At the r2SCAN+rVV10 level, the reaction Hf(dmae)* + F* + Hdmae(g) → Hf(dmae)2* + HF(g) (dmae = 2-dimethylaminoethoxide) at a top Hf atom (originally bonded to 6 F; already out on the surface, 6.3 Å from its lattice site) on fluorinated m-HfO₂(1̄11) with 18.3 F/nm² (surface: rebuilt, cell area: 1.31 nm²) (remark: not checked against measurements; includes a rearrangement of the surface; the last uptake includes an O atom's return to its site; the surface has many rebuilt forms, and lower ones may exist; the surface is metastable, as it has a lower form) shows a ligand-uptake reaction energy of -0.86 eV.

According to HSE06-D3(BJ)//r2SCAN+rVV10, the reaction Ga* + F* + SiBr4(g) → GaBr* + SiFBr3(g) at a top Ga atom (originally bonded to 6 F) on hexacoordinate site on the (011̄2) face of GaF₃ (simulation cell with a 2.01 nm² cross-section parallel to the surface) (remark: not checked against measurements) has a ligand-uptake reaction energy of -0.86 eV.

According to ωB97M-V//r2SCAN+rVV10, the reaction Zr* + F* + HNMe2(g) → Zr(NMe2)* + HF(g) at a top Zr atom (originally bonded to 6 F) on amorphous ZrF4 (1.39 nm² cell) (remark: not checked against measurements; one site of one small amorphous model) has a ligand-uptake reaction energy of 0.75 eV.

At the rev-vdW-DF2//r2SCAN+rVV10 level, the reaction Cr(CH3)2* + F* + CH4(g) → Cr(CH3)3* + HF(g) at a top Cr atom (originally bonded to 5 F) on CrF3(01-12) at its fivefold site (1.27 nm² cell) (remark: not checked against measurements; a state may be metastable; includes a rearrangement of the surface; its electronic state is in doubt) shows a ligand-uptake reaction energy of 3.03 eV.

According to r2SCAN+rVV10, the reaction Al* + F* + Hacnac(g) → Al(acnac)* + HF(g) (acnac = 4-iminopent-2-en-2-olate) at a top Al atom (originally bonded to 6 F) on α-AlF₃(011̄2) at the hexacoordinated surface site (simulation cell with a 1.92 nm² cross-section parallel to the surface) (remark: not checked against measurements) has a ligand-uptake reaction energy of -1.03 eV.